Simulation summary

Si(100)-p(2×2) + 8.5 H/nm², adsorbed on the bare buckled-dimer surface, reaction H(g) → H(surface), 1.18 nm² cell by rev-vdW-DF2//r²SCAN+rVV10 (remark: r2SCAN+rVV10 missed its lab check on metals; a rebuilt layer, which a real surface needn't reach) -> mean reaction energy (from zero up to this coverage) -3.20 eV
O adsorbed on clean diamond C(100)-2×1 with unbuckled dimers, 23.7 atoms/nm², reaction O(g) → O(surface), 1.01 nm² cell by r²SCAN+rVV10 (remark: this method missed its lab check on metals; a rebuilt layer, which a real surface needn't reach; r2SCAN+rVV10's magnetism here may be an artefact) -> mean reaction energy (from zero up to this coverage) -5.40 eV